Simulation summary

Task: estimate the DFT (PBE) result for Ga5P3As2 (R3m) (-4.5% uniaxial strain along [1-100]).
Answer: reciprocal of the direction-averaged inverse hole effective mass 0.149 m_0, elastic strain energy 17.51 meV/atom and tension-positive uniaxial stress -5.521 GPa

In experiments on SiC (P63mc), the hole mass is 1 m_e (4H, 300 K).
Q: What does r2SCAN meta-GGA give for 4H-carborundum?
A: The reciprocal of the direction-averaged inverse hole effective mass is 0.586 m_0.

Task: estimate the mBJ result for Zn$_{3}$Hg$_{2}$S$_{4}$Se (Imm2, orthorhombic) (shear strain of +4.5% between the [100] and [010] directions).
Answer: reciprocal of the direction-averaged inverse hole effective mass 0.509 m_0

Q: What does DFT (PBEsol) give for Zn$_{3}$Cd$_{2}$SeTe$_{4}$ (R3m, rhombohedral) (uniaxial strain ε = -0.8% along [1$\bar{1}$00])?
A: The reciprocal of the direction-averaged inverse hole effective mass is 0.219 m_0, the elastic strain energy is 0.368 meV/atom and the tension-positive uniaxial stress is -0.429 GPa.

Task: estimate the GLLB-SC result for ordered SnS$_{0.5}$Se$_{1.5}$ (P$\bar{3}$m1, trigonal) ((0001) plane strained biaxially by -0.5%).
Answer: reciprocal of the direction-averaged inverse hole effective mass 0.572 m_0

Q: What does DFT (PBE) give for SnGe2SiO8 (Imm2) (at 4 GPa)?
A: The reciprocal of the direction-averaged inverse hole effective mass is 1.379 m_0.

Task: estimate the AM05 result for dipotassium telluride (Fm$\bar{3}$m, cubic) (shear strain of +6.75% between the [001] and [110] directions) (remark: doubtful).
Answer: reciprocal of the direction-averaged inverse hole effective mass 2.362 m_0

Task: estimate the DFT (PBEsol) result for HfSiC$_{2}$ (P6$_{3}$mc, hexagonal).
Answer: reciprocal of the direction-averaged inverse hole effective mass 0.387 m_0

Q: What does optB88-vdW give for Al$_{3}$Ga$_{2}$BN$_{6}$ (P3m1, trigonal)?
A: The reciprocal of the direction-averaged inverse hole effective mass is 0.686 m_0.

Q: What does DFT (PBE) give for ordered Sn$_{0.5}$Si$_{0.5}$O$_{2}$ (Cmmm, orthorhombic) ((010) plane strained biaxially by +1.5%)?
A: The reciprocal of the direction-averaged inverse hole effective mass is 1.419 m_0.

Task: estimate the DFT (PBE) result for TaScBa$_{2}$O$_{6}$ (Pmm2, orthorhombic) (uniaxial strain ε = +1.5% along [100]) (remark: doubtful).
Answer: reciprocal of the direction-averaged inverse hole effective mass 1.734 m_0

Q: What does DFT (PBEsol) give for ordered In$_{0.75}$Sc$_{0.25}$N (P3m1, trigonal) (with the lattice vectors of In$_{3}$AlN$_{4}$)?
A: The reciprocal of the direction-averaged inverse hole effective mass is 0.337 m_0.